According to DFT (PBEsol), Zr<sub>2</sub>TiO<sub>6</sub> in I4/mmm, #139 (lattice parameters set to HfZr<sub>2</sub>O<sub>6</sub> values) has a calculated lowest direct bandgap of 1.410 eV.